First-principles data

AlNi2Ta [#225] (+0.5% biaxial strain in the (001) plane) was studied in EAM (force field) (remark: without LO-TO splitting), where its highest-frequency Γ mode without LO–TO splitting equals 277 cm⁻¹. Within PET-OMat-S (machine-learned potential), AlLaNiPt [#160] (remark: without LO-TO splitting) is found to have a highest-frequency Γ mode without LO–TO splitting of 321 cm⁻¹. ordered GaP0.2Sb0.8 [#44] was studied in PET-MAD-S 1.6 (machine-learned potential) (remark: without LO-TO splitting), where its highest-frequency Γ mode without LO–TO splitting equals 336 cm⁻¹. Within PET-OMat-S (machine-learned potential), AgAlNi [#63] (remark: doubtful: this method may have relaxed the cell to another structure than the given one; without LO-TO splitting) is found to have a highest-frequency Γ mode without LO–TO splitting of 318 cm⁻¹. Within PET-MAD-S 1.6 (machine-learned potential), Heusler AlNbRu2 (remark: without LO-TO splitting) is found to have a highest-frequency Γ mode without LO–TO splitting of 291 cm⁻¹. CCuN [#183] (on the lattice of AuCN) was studied in PET-OMAD-S+D3(BJ) (machine-learned potential) (remark: doubtful: it relaxed to a cell whose proportions differ from the given one's by over 8%; without LO-TO splitting), where its highest-frequency Γ mode without LO–TO splitting equals 2109 cm⁻¹. ordered Sn2.5Ge1.5C [#8] was studied in DFT-PBEsol (remark: without LO-TO splitting), where its highest-frequency Γ mode without LO–TO splitting equals 557 cm⁻¹. Within DFT-HSE06, AlAs2B [#25] (+3% biaxial strain in the (001) plane) (remark: without LO-TO splitting) is found to have a highest-frequency Γ mode without LO–TO splitting of 629 cm⁻¹. Within DFT-r2SCAN, Au3Cu5 [#65] (remark: without LO-TO splitting) is found to have a highest-frequency Γ mode without LO–TO splitting of 205 cm⁻¹. Cu2HfSe5Sr2 [#12] was studied in PET-MAD-S 1.6 (machine-learned potential) (remark: without LO-TO splitting), where its highest-frequency Γ mode without LO–TO splitting equals 210 cm⁻¹. Within MACE-MPA-0 (machine-learned potential), Ba2YAuO6 [Fm-3m] (remark: without LO-TO splitting) is found to have a highest-frequency Γ mode without LO–TO splitting of 671 cm⁻¹. Within DFT-HSE06, Ta2Hf2GeSi [P4mm] (remark: without LO-TO splitting) is found to have a highest-frequency Γ mode without LO–TO splitting of 397 cm⁻¹.